Simulation summary

Q: What does r2SCAN molecular dynamics give for a recoiling Sb atom in Sb2Te3 (tetradymite structure, bonded to 6 Te, 140-atom cell at 0 K, at r2SCAN+rVV10's lattice, kicked about 3° off [10-10], 42° from pointing at a bonded neighbour, on a line that passes 2.1 Å from the Te atom 2.4 Å ahead) (remark: not checked against measurements)?
A: The threshold displacement energy for any permanent damage is 9.52 eV.

Q: What does r2SCAN molecular dynamics give for the Al primary knock-on atom (PKA) in AlAs [No. 216] (4 As nearest neighbours, 144-atom supercell at 0 K, initial velocity ~3° from [111] and 3° from the vector to one of those neighbours, aimed to miss the As atom 2.5 Å ahead by 0.1 Å) (remark: not checked against measurements)?
A: The threshold displacement energy for any permanent damage is 23.7 eV and the TDE for Frenkel pair production (PKA or any other atom) is 23.7 eV.

Task: estimate the r2SCAN molecular dynamics result for the Sb primary knock-on atom (PKA) in GaSb [No. 216] (struck atom bonded to 4 Ga, 144 atoms per cell, 0 K, momentum transfer along [0.32 -0.48 1], 26° off the direction to a bonded atom, Ga lying 2.4 Å downrange at a lateral offset of 1.2 Å) (remark: not checked against measurements).
Answer: threshold displacement energy for any permanent damage 11.4 eV and TDE for Frenkel pair production (PKA or any other atom) 11.4 eV

Task: estimate the r2SCAN molecular dynamics result for a recoiling F atom in AlF3 (α-AlF3 structure, bonded to 2 Al, 176-atom cell at 0 K, kicked about 3° off the line of one of its bonds, towards that neighbour, 3° from pointing at a bonded neighbour, 124° from the c axis, on a line that passes 0.1 Å from the Al atom 1.8 Å ahead) (remark: not checked against measurements; the pseudopotentials are a few % off in the closest collision).
Answer: threshold displacement energy for any permanent damage 53.8 eV and TDE for Frenkel pair production (PKA or any other atom) 53.8 eV

Q: What does r2SCAN molecular dynamics give for a recoiling C atom in SiC [P63mc] (4H polytype, on one of the polytype's inequivalent sites, bonded to 4 Si, 192-atom cell at 0 K, kicked along [0.45 0.55 -1 0.12], 26° from pointing at a bonded neighbour, on a line that passes 0.8 Å from the C atom 3.0 Å ahead) (remark: not checked against measurements; may depend on what counts as a vacant site)?
A: The TDE for Frenkel pair production (PKA or any other atom) is 49.1 eV.